When the Ba-La-Hg compound BaLa2Hg3 in #123 is calculated with DFT (r2SCAN), the density is 8.896 g/cm³, the mean distance to the nearest neighbour is 3.394 Å, the lattice constant a is 3.972 Å, the lattice constant c is 12.03 Å and the mean distance from the Ba site to its 8 nearest neighbours is 3.637 Å.

When vanadium sulfide (V3S2) in #139 is calculated with r²SCAN+rVV10, the density is 4.932 g/cm³, the mean distance to the nearest neighbour is 2.402 Å, the lattice constant a is 3.082 Å, the lattice constant c is 15.38 Å and the mean distance from the V site to its first shell of neighbours is 2.539 Å.